DFT results

* LiBaMgInSe4 (I-4): DD-RSH-CAM with spin-orbit coupling offset of the lowest direct gap above the band gap calculated with DD-RSH-CAM 0.00 eV
* hcp Cu, (10-11) face: r2SCAN surface formation energy 1.7 J m-2; vs experiment: Cu (Fm-3m): mean surface energy = 1.67 J/m²